Calculated properties

[r2SCAN+rVV10] enol tautomer of hexafluoroacetylacetone adsorbed on a bare aluminum (111) surface, coverage 0.91 per nm², intact: work function change on adsorption = 0.29 eV